DFT results

formula & symmetry & system & functional & remark & result \\
\hline
Ge$_{2}$Si & I4/mmm, #139 & 2D sheet, 1 monolayer & rev-vdW-DF2 & doubtful & near-Fermi-level density of states (DOS, window half-width ≈ 0.2 eV) 0.457 states/eV per atom \\
Fe$_{3}$Pt & - & (111)-oriented slab, slab thickness of about 11 Å & DFT (LDA) & - & near-Fermi-level density of states (DOS, window half-width ≈ 0.2 eV) 1.448 states/eV per atom; spin polarization around the Fermi energy -20.31 %; maximum local spin moment 2.646 Bohr magnetons \\
PtGe2 & Pnnm & (010) surface, 6.2 Å film & DFT-r2SCAN & - & near-Fermi-level density of states (DOS, window half-width ≈ 0.2 eV) 0.516 states/eV per atom \\
zirconium carbide & - & (110)-oriented slab, t ≈ 8 Å, outermost Zr atoms replaced with Ti & r²SCAN+SOC & - & near-Fermi-level density of states (DOS, window half-width ≈ 0.2 eV) 0.545 states/eV per atom \\
TiMo & Cmmm, #65 & (100) face, film 4.8 angstroms in thickness & DFT-PBE & - & near-Fermi-level density of states (DOS, window half-width ≈ 0.2 eV) 1.381 states/eV per atom \\
CrNbO4 & I-4m2 & - & DFT (LDA) & - & near-Fermi-level density of states (DOS, window half-width ≈ 0.2 eV) 0.158 states/eV per atom; spin polarization around the Fermi energy 70.28 %; maximum local spin moment 2.285 Bohr magnetons \\
nickel diarsenide & Fm$\bar{3}$m, #225 & (111) face, film 10.0 angstroms in thickness & DFT-PBEsol & - & near-Fermi-level density of states (DOS, window half-width ≈ 0.2 eV) 0.433 states/eV per atom \\
Ca2AgSi & Amm2 & (010) surface, 3.9 Å film & DFT (LDA) & - & near-Fermi-level density of states (DOS, window half-width ≈ 0.2 eV) 0.725 states/eV per atom \\
rock-salt lanthanum monotelluride & - & (001) face, film 6.4 angstroms in thickness & revPBE+D3(BJ) & - & near-Fermi-level density of states (DOS, window half-width ≈ 0.2 eV) 0.440 states/eV per atom \\
CuSnO$_{2}$ & P4mm, #99 & 2D sheet, 2 monolayers & DFT (LDA) & doubtful & near-Fermi-level density of states (DOS, window half-width ≈ 0.2 eV) 0.413 states/eV per atom \\
NbWSe$_{4}$ & Cm, #8 & 2D sheet, 2 monolayers & rev-vdW-DF2 & - & near-Fermi-level density of states (DOS, window half-width ≈ 0.2 eV) 0.542 states/eV per atom \\
RhCo & R$\bar{3}$m, #166 & - & DFT-PBEsol & - & near-Fermi-level density of states (DOS, window half-width ≈ 0.2 eV) 1.500 states/eV per atom; mean Fermi velocity ⟨v$_{F}$⟩ 3.436 10⁵ m/s; spin polarization around the Fermi energy -30.86 %; maximum local spin moment 1.855 Bohr magnetons \\
MnFePBr & Pmm2, #25 & 2D sheet, 4 monolayers & DFT (LDA) & - & near-Fermi-level density of states (DOS, window half-width ≈ 0.2 eV) 0.738 states/eV per atom; spin polarization around the Fermi energy 30.71 %; maximum local spin moment 2.610 Bohr magnetons \\
LaAgSb$_{2}$ & P4/nmm, #129 & - & DFT-PBEsol & doubtful & near-Fermi-level density of states (DOS, window half-width ≈ 0.2 eV) 0.264 states/eV per atom \\
aluminum & - & (111)-oriented slab, t ≈ 12 Å, outermost Al atoms replaced with Sb & DFT-PBE & doubtful: the k-mesh, or the interpolation on it, may be too coarse & near-Fermi-level density of states (DOS, window half-width ≈ 0.2 eV) 0.413 states/eV per atom \\
TiTaCN & R3m, #160 & - & DFT-r2SCAN & - & near-Fermi-level density of states (DOS, window half-width ≈ 0.2 eV) 0.326 states/eV per atom; mean Fermi velocity ⟨v$_{F}$⟩ 6.804 10⁵ m/s \\
HgIn$_{2}$ & I4/mmm, #139 & (100) face, film 3.4 angstroms in thickness & DFT-PBE & - & near-Fermi-level density of states (DOS, window half-width ≈ 0.2 eV) 0.610 states/eV per atom \\
CoNiSi$_{2}$ & P2$_{1}$, #4 & - & r²SCAN+rVV10 & - & near-Fermi-level density of states (DOS, window half-width ≈ 0.2 eV) 0.385 states/eV per atom \\
α-molybdenum disilicide & I4/mmm, #139 & - & DFT-PBE & - & near-Fermi-level density of states (DOS, window half-width ≈ 0.2 eV) 0.086 states/eV per atom \\
HfTaS2Se2 & Pm & sheet, 2 layers & optB88-vdW & - & near-Fermi-level density of states (DOS, window half-width ≈ 0.2 eV) 0.375 states/eV per atom \\
Co & Fm-3m & (001) surface, 8.8 Å film & PW91 & - & near-Fermi-level density of states (DOS, window half-width ≈ 0.2 eV) 1.177 states/eV per atom; spin polarization around the Fermi energy -74.32 %; maximum local spin moment 1.855 Bohr magnetons \\
HfNbO4 & P21/c & (001) surface, 8.0 Å film & DFT-PBE & - & near-Fermi-level density of states (DOS, window half-width ≈ 0.2 eV) 0.627 states/eV per atom \\
Ni$_{2}$GeSi & P2$_{1}$/m, #11 & - & WC & - & near-Fermi-level density of states (DOS, window half-width ≈ 0.2 eV) 0.319 states/eV per atom \\
WMo & Cmmm & (010) surface, 11.1 Å film & DFT-PBE & - & near-Fermi-level density of states (DOS, window half-width ≈ 0.2 eV) 0.735 states/eV per atom \\
calcium diantimonide & P2$_{1}$/m, #11 & (010) face, film 4.3 angstroms in thickness & WC & doubtful & near-Fermi-level density of states (DOS, window half-width ≈ 0.2 eV) 0.862 states/eV per atom \\
B20 nickel monosilicide & P2$_{1}$3, #198 & (001) face, film 6.7 angstroms in thickness & DFT-PBE & doubtful: the average over energy may be far from the value at the Fermi level itself, and can even change the other way & near-Fermi-level density of states (DOS, window half-width ≈ 0.2 eV) 0.374 states/eV per atom \\
PtPdGeSi & P21/m & - & RPBE & - & near-Fermi-level density of states (DOS, window half-width ≈ 0.2 eV) 0.254 states/eV per atom \\
LaTiGe2 & Cmcm & - & DFT-PBEsol & - & near-Fermi-level density of states (DOS, window half-width ≈ 0.2 eV) 0.665 states/eV per atom \\
lithium aluminide & - & (110)-oriented slab, t ≈ 11 Å, outermost Li atoms replaced with Cd & DFT-PBEsol & doubtful & near-Fermi-level density of states (DOS, window half-width ≈ 0.2 eV) 0.334 states/eV per atom \\
WGeSi & I4mm & (100) surface, 4.9 Å film & DFT-PBE & - & near-Fermi-level density of states (DOS, window half-width ≈ 0.2 eV) 0.475 states/eV per atom \\
WC-type niobium nitride & - & (11$\bar{2}$0) face, film 7.3 angstroms in thickness & DFT-PBEsol & - & near-Fermi-level density of states (DOS, window half-width ≈ 0.2 eV) 0.575 states/eV per atom \\
tin antimonide & I$\bar{4}$m2, #119 & (100) face, film 8.9 angstroms in thickness & DFT-PBEsol & doubtful & near-Fermi-level density of states (DOS, window half-width ≈ 0.2 eV) 0.413 states/eV per atom \\